First-principles data

crystal  symmetry  system  theory  remark  result
tetragonal Nb$_{5}$Ge$_{3}$  -  r2SCAN structure  r²SCAN  -  ballistic conductance per unit area across the (001) plane 0.285 ×10¹⁵ S/m²; ballistic conductance per unit area across the (100) plane 0.345 ×10¹⁵ S/m²; ballistic conductance per unit area across the (110) plane 0.359 ×10¹⁵ S/m²; ballistic conductance per unit area across the (101) plane 0.315 ×10¹⁵ S/m²; ballistic conductance per unit area across the (111) plane 0.328 ×10¹⁵ S/m²
La2Ni2I  P-6m2  r2SCAN structure  HSE  without dispersion, so weakly bound layers or chains may lie too far apart  ballistic conductance per unit area across the (0001) plane 0.108 ×10¹⁵ S/m²; ballistic conductance per unit area across the (10-10) plane 0.366 ×10¹⁵ S/m²; ballistic conductance per unit area across the (11-20) plane 0.358 ×10¹⁵ S/m²; ballistic conductance per unit area across the (10-11) plane 0.348 ×10¹⁵ S/m²
orthorhombic CoSb$_{2}$  -  r2SCAN structure, axes c < a < b  HSE  -  ballistic conductance per unit area across the (111) plane 0.384 ×10¹⁵ S/m²
γ′-Cu$_{3}$Al  -  with the a axis shorter than b  HSE  not checked against measurements  ballistic conductance per unit area across the (001) plane 0.934 ×10¹⁵ S/m²; ballistic conductance per unit area across the (100) plane 1.06 ×10¹⁵ S/m²; ballistic conductance per unit area across the (010) plane 0.949 ×10¹⁵ S/m²; ballistic conductance per unit area across the (110) plane 1.01 ×10¹⁵ S/m²; ballistic conductance per unit area across the (101) plane 1.02 ×10¹⁵ S/m²; ballistic conductance per unit area across the (011) plane 0.964 ×10¹⁵ S/m²
C54 TiSi$_{2}$  Fddd  r2SCAN structure, axes a < b < c  LAK  -  ballistic conductance per unit area across the (111) plane 0.644 ×10¹⁵ S/m²
ε-Au$_{3}$In  -  r2SCAN structure, axes a < c < b  LAK  -  ballistic conductance per unit area across the (111) plane 0.807 ×10¹⁵ S/m²
Lu3Ru2Ge3  Cmcm  r2SCAN structure, axes a < b < c  HSE  -  ballistic conductance per unit area across the (001) plane 0.142 ×10¹⁵ S/m²; ballistic conductance per unit area across the (100) plane 0.308 ×10¹⁵ S/m²; ballistic conductance per unit area across the (010) plane 0.194 ×10¹⁵ S/m²; ballistic conductance per unit area across the (110) plane 0.293 ×10¹⁵ S/m²; ballistic conductance per unit area across the (101) plane 0.298 ×10¹⁵ S/m²; ballistic conductance per unit area across the (011) plane 0.177 ×10¹⁵ S/m²
TaIrSi  Pnma  r2SCAN structure, axes b < a < c  r²SCAN with spin–orbit coupling  -  ballistic conductance per unit area across the (001) plane 0.111 ×10¹⁵ S/m²; ballistic conductance per unit area across the (100) plane 0.142 ×10¹⁵ S/m²; ballistic conductance per unit area across the (010) plane 0.165 ×10¹⁵ S/m²; ballistic conductance per unit area across the (110) plane 0.158 ×10¹⁵ S/m²; ballistic conductance per unit area across the (101) plane 0.132 ×10¹⁵ S/m²; ballistic conductance per unit area across the (011) plane 0.158 ×10¹⁵ S/m²